Computed values

Formula, System, Method, Remark, Length of the shortest adsorbate-to-surface C-Ir bond [Å]
HCHO on Ir(111) with one fcc-hollow O per four surface Ir atoms in a (2×2) arrangement, "molecular adsorption, coverage 0.98 nm⁻²", rev-vdW-DF2, "at best metastable, as a reacted form is lower in r2SCAN+rVV10", 2.10